Simulation summary

Within HSE06 ΔSCF on r²SCAN+rVV10 geometries, a surface O atom (bonded to H and Si, and to Al of the adsorbate; donating an H bond to O; 0.1 Å below the adsorbate-free surface's top heavy atom) beside intact adsorbed AlCl3 on amorphous SiO2 with 4.1 OH per nm² (coverage 0.69 per nm²) (remark: its lab check passed, but had no case like this; one small patch, and a learned potential made the glass; the surface is metastable, as it has a lower form) is found to have a core-level O 1s binding energy (from the vacuum level of the adsorbate-free surface, calibrated to one measured line) of 539.45 eV and a core-level O 1s binding-energy shift (relative to the substrate's own line) of 1.28 eV.
HfCl4 adsorbed on a full inhibitor layer of benzaldehyde (bound by benzaldehyde → C7H5O* + ½ H2; 2.0 per nm²) on bare W(110) (1.48 nm² cell, gas at 10 Pa) was studied in transition-state theory on r²SCAN+rVV10 (remark: not checked against measurements; the inhibitors move aside, over an unknown barrier; with estimated vibrations), where its log10 of the equilibrium fractional coverage by the intact molecule, ignoring reactions (250 °C) equals -0.1.